At the PBE level, ordered Cd0.6Zn0.4O (R-3m) (-1% [0001] uniaxial strain) shows an average transverse strain of 0.329 %.
According to PBEsol, ordered CsGeCl1.5Br1.5 (P4mm) (lattice fixed to that of Cs2Sn2Cl3Br3) has a harmonic mean of the directional hole effective masses of 0.153 m_e.
According to PBE, MoN2Zr (R-3m) (+3% [1-100] uniaxial strain) has an electronic density of states near the Fermi level (within about 0.2 eV) of 0.594 states/eV per atom, an average vF of 4.072 10⁵ m/s, an E(ε) − E(0) of 6.874 meV per atom and a uniaxial tensile stress (negative in compression) of 5.800 GPa.
According to PBEsol, N2ScY (I41/amd) has a Hill shear modulus of 137.3 GPa, an isotropic Young's modulus in the Voigt–Reuss–Hill (VRH) scheme of 331.1 GPa, a single-crystal elastic constant C11 of 369.2 GPa, a single-crystal elastic constant C12 of 89.74 GPa, a single-crystal elastic constant C13 of 95.28 GPa and a single-crystal elastic constant C33 of 390.1 GPa.